Simulation summary

When the Ge(SiH3)(OH)F-SiH3 + CH3C(O)OOH reaction in water (Ge-Si bond oxidation, cluster model of SiGe) (extra explicit H2O: 3, etchant: 1 mol/L, reaction type: multistep oxidation) is calculated with r2SCAN-D4/SMD//B3LYP-D4 (remark: this method missed its lab check; the change with temperature is unreliable; ωB97M-V's barriers for Ge and SiGe are far above those from measured etch rates), the log10 of the pseudo-first-order Eyring rate constant per bond in s⁻¹ at 80 °C and 1 mol/L etchant is 3.6.

We ran LC-ωPBE-D3(BJ)/SMD//B3LYP-D4 on the aqueous cleavage of the Si-Si bond of Si(OH)-Si across the dimer of a nine-atom cage cut from Si(100) and capped with H (a cluster model of silicon) by F⁻ (3 added explicit waters, c(etchant) = 1 mol/L, along the associative path) (remark: this method missed its lab check; the change with temperature is unreliable) and found that its log10 of the pseudo-first-order Eyring rate constant per bond in s⁻¹ at 80 °C and 1 mol/L etchant is 2.6.

We ran ωB97M-V/C-PCM//B3LYP-D4 on Ge–O bond cleavage of the Ge(GeH3)3–OGeH3 cluster (native GeOx model) by H3PO4 in water (3 added explicit waters, c(etchant) = 1 mol/L, along the associative path) (remark: this method missed its lab check; the change with temperature is unreliable) and found that its log10 of the pseudo-first-order Eyring rate constant per bond in s⁻¹ at 80 °C and 1 mol/L etchant is 0.0 and its log10 of the pseudo-first-order Eyring rate constant per bond in s⁻¹ at 160 °C and 1 mol/L etchant is 0.6.

We ran ωB97M-V/C-PCM//B3LYP-D4 on Si-N bond breaking by acid hydrolysis (H3O⁺ in water, Si3N4 cluster model SiF3-N(SiH3)2) (6 added explicit waters, c(etchant) = 1 mol/L, along the associative path) (remark: this method missed its lab check; the change with temperature is unreliable; probably too high, as the hydronium must stay beside the bond; ωB97M-V's Si-N barriers are far below those from measured etch rates) and found that its log10 of the pseudo-first-order Eyring rate constant per bond in s⁻¹ at 80 °C and 1 mol/L etchant is 3.3 and its log10 of the pseudo-first-order Eyring rate constant per bond in s⁻¹ at 160 °C and 1 mol/L etchant is 3.0.